DFT results

PBEsol run on Pd4CoCu3O8 (palladium cobalt copper oxide) [R-3m, no. 166] (remark: doubtful) finished: mixing energy relative to PdCoO2 and PdCuO2 in the R-3m structure = -2.633 meV atom⁻¹
CHGNet 0.3.0 (machine-learned potential) run on Pd2CoCuO4 (palladium cobalt copper oxide) [P2/m, no. 10] finished: mixing energy relative to PdCoO2 and PdCuO2 in the R-3m structure = -11.24 meV atom⁻¹